{"compound": "Zr3AlC2 MAX phase", "system": "holes", "method": "HSE06 with spin–orbit coupling", "Seebeck coefficient at 900 K (doping 1e+18 per cm³) [μV/K]": 13, "Seebeck coefficient at 900 K (doping 1e+19 per cm³) [μV/K]": 13, "Seebeck coefficient at 900 K (doping 1e+20 per cm³) [μV/K]": 14, "Seebeck coefficient at 900 K (doping 1e+21 per cm³) [μV/K]": 15}
{"compound": "AgC2N3", "space_group": "P3121, trigonal", "system": "electron carriers", "method": "r²SCAN with spin–orbit coupling", "Seebeck coefficient at 900 K (doping 1e+18 per cm³) [μV/K]": -644, "Seebeck coefficient at 900 K (doping 1e+19 per cm³) [μV/K]": -446, "Seebeck coefficient at 900 K (doping 1e+20 per cm³) [μV/K]": -251, "Seebeck coefficient at 900 K (doping 1e+21 per cm³) [μV/K]": -89}
{"compound": "Sb4Se3", "space_group": "R-3m, rhombohedral", "system": "electron carriers", "method": "HSE06 with spin–orbit coupling", "Seebeck coefficient at 900 K (doping 1e+20 per cm³) [μV/K]": -2}
{"compound": "Na2PdC2", "space_group": "P-3m1", "system": "holes", "method": "HSE06 with spin–orbit coupling", "Seebeck coefficient at 900 K (doping 1e+18 per cm³) [μV/K]": 841, "Seebeck coefficient at 900 K (doping 1e+19 per cm³) [μV/K]": 646, "Seebeck coefficient at 900 K (doping 1e+20 per cm³) [μV/K]": 448, "Seebeck coefficient at 900 K (doping 1e+21 per cm³) [μV/K]": 255}